{"formula": "TaWMo2", "sg": "P4/mmm", "case": "(110) surface, 4.5 Å film", "xc": "r²SCAN", "E_vac − EF [eV]": 4.51}